First-principles data

r2SCAN+rVV10 with independent particles and HSE06's gap, at long wavelengths predicts that B2AsP (I-42d) (gap: HSE06, wavelength: 589, thickness: 500) has a zero-frequency IPA refractive index n(0) of 2.93 and a long-wavelength birefringence in the independent-particle approximation of 0.009.

r2SCAN+rVV10 gives the (211) surface of SrSiO3 (Pm-3m) (another cut) a γ_surf of 2.29 J m-2.

PBEsol predicts that Si: silicon with 1 As added and 2 Si removed, structure 07a141 has an energy relative to the initial configuration of -0.68 eV.

HSE06, with the vacuum from r2SCAN+rVV10 predicts that the (0001) surface of LiBiMgCl6 (R3) (against: GaAs) has an ionization energy (HSE06) of 8.26 eV and an E_vac − EC (HSE06) of 3.62 eV.

HSE06+D3 gives Mo3 Nb6 O38 Se6 (C2) a D_calc of 4.30 g cm⁻³ and an E_hull (compound itself excluded from the hull) of 49 meV per atom.

r²SCAN predicts that the (10-11) surface plane of Hf2 S1 (P63/mmc) has a γ_surf of 1.91 J m-2.

r²SCAN predicts that Nd1 Ni2 Si2 (I4/mmm) has a D_calc of 6.77 g cm⁻³ and a density of states at the Fermi level of 0.61 per eV per atom.

HSE gives Cl1 N1 Th1 (P4/nmm) a ΔEf of -2.28 eV per atom.